First-principles data

Formula; Space group; System; Functional; Calculated band gap Eg [eV]; experimental value
BiSb3O2Se4; Cm; -; r2SCAN meta-GGA; 0.71; -
CdCu₂SiSe₂Te₂; #5; -; HSE06 hybrid DFT; 1.36; -
CuRbCs₄O₂Se; #123; -; HSE06 hybrid DFT; 2.02; -
LiAgB2Se4; I-4; -; HSE06 hybrid DFT; 2.80; -
Zn₄SeSPo₂; #82; -; HSE06 hybrid DFT; 1.24; -
ZnSnPAs; R3m; -; HSE06 hybrid DFT; 0.55; -
MnP-type VS; -; +1% (001) biaxial strain, out-of-plane dimension fixed; HSE06 hybrid DFT; 0.00; -
AlGaZn; #216; -; HSE06 hybrid DFT; 0.00; -
WO₃; #57; -0.75% [100] uniaxial strain; mTASK; 2.39; unstrained WO3 (phase not stated): band gap 2.6 eV (direct)
Ga4Sn2TeS; I-4; -; HSE06 hybrid DFT; 0.54; -
ZnMoNb₂; #123; -; optB88-vdW; 0.00; -
Fe2Co; I4/mmm; at 4 GPa; HSE06 hybrid DFT; 0.00; -
BaMgOPo; P63mc; +2% biaxial strain in the (0001) plane; HISS+SOC; 2.15; -
Sr2MgN6C6O6; R-3; -; GGA-PBEsol; 4.23; -
Ga₂AlZn₃Y₆; #71; +3.6% [001] uniaxial strain; HSE06 hybrid DFT; 0.00; -
Pt₂HfS₄Se₂; #164; -; rVV10; 0.45; -